Calculated properties

formula & symmetry & system & method & remark & result \\
\hline
MoSi2 & I4/mmm & C11b structure, under a constant hydrostatic pressure of 8 GPa, in tension along [001], other stresses relaxed, stress and strain counted from the hydrostatic state & r2SCAN & - & true tensile stress (at 1% tensile strain) 5.39 GPa; true tensile stress (at 2.5% tensile strain) 12.7 GPa; true tensile stress (at 5% tensile strain) 23.0 GPa; true tensile stress (at 7.5% tensile strain) 30.9 GPa; true tensile stress (at 10% tensile strain) 36.5 GPa \\
cubic germanium & Fd-3m, no. 227 & stretched along [221], otherwise unconstrained & RPBE & - & true tensile stress (at 15% tensile strain) 10.4 GPa; true tensile stress (at 17.5% tensile strain) 10.9 GPa; true tensile stress (at 20% tensile strain) 11.0 GPa; true tensile stress (at 21.2% tensile strain) 10.9 GPa; true tensile stress (at 22.5% tensile strain) 10.2 GPa \\
hexagonal aluminum nitride & P6₃mc, no. 186 & wurtzite, uniaxial strain perpendicular to the (11-20) plane, in-plane lattice parameters fixed & r2SCAN & - & true tensile stress (at 18% tensile strain) 46.4 GPa; true tensile stress (at 21% tensile strain) 49.3 GPa \\
Ir & Fm-3m & in tension along [210], other stresses relaxed & RPBE & past the first instability in r2SCAN & true tensile stress (at 8.8% tensile strain) 28.4 GPa; true tensile stress (at 10% tensile strain) 29.1 GPa; true tensile stress (at 11.2% tensile strain) 28.6 GPa; true tensile stress (at 12.5% tensile strain) 27.0 GPa \\
cubic tungsten & Im-3m, no. 229 & uniaxial strain ⊥ (110), zero transverse strain & RPBE & - & true tensile stress (at 1.2% tensile strain) 5.69 GPa; true tensile stress (at 3% tensile strain) 13.3 GPa; true tensile stress (at 6% tensile strain) 24.2 GPa; true tensile stress (at 9% tensile strain) 32.6 GPa; true tensile stress (at 12% tensile strain) 38.6 GPa; true tensile stress (at 15% tensile strain) 42.7 GPa \\
trigonal silicon dioxide & P3₁21, no. 152 & trigonal α-quartz lattice, stretched along [0001], other strains unconstrained & r2SCAN & - & true tensile stress (at 1% tensile strain) 1.03 GPa; true tensile stress (at 2.5% tensile strain) 2.56 GPa; true tensile stress (at 5% tensile strain) 5.00 GPa; true tensile stress (at 7.5% tensile strain) 7.31 GPa; true tensile stress (at 10% tensile strain) 9.76 GPa; true tensile stress (at 12.5% tensile strain) 13.0 GPa \\
silicon & Fd-3m, no. 227 & ordered alloy with arsenic at a site fraction x = 1/16 on the silicon sublattice, charge-neutral Si₁₅As cell with F-43m symmetry, under [111] uniaxial tensile stress, remaining stresses zero & r2SCAN & - & true tensile stress (at 1% tensile strain) 1.47 GPa; true tensile stress (at 2.5% tensile strain) 3.66 GPa; true tensile stress (at 5% tensile strain) 7.48 GPa; true tensile stress (at 7.5% tensile strain) 11.1 GPa; true tensile stress (at 10% tensile strain) 14.2 GPa; true tensile stress (at 12.5% tensile strain) 16.3 GPa \\
cubic ruthenium aluminide & Pm-3m, no. 221 & uniaxial strain ⊥ (110), zero transverse strain & PBEsol & past the first instability in r2SCAN & true tensile stress (at 18% tensile strain) 35.8 GPa; true tensile stress (at 21% tensile strain) 37.4 GPa; true tensile stress (at 24% tensile strain) 38.2 GPa; true tensile stress (at 27% tensile strain) 38.3 GPa; true tensile stress (at 30% tensile strain) 37.7 GPa; true tensile stress (at 33% tensile strain) 36.6 GPa \\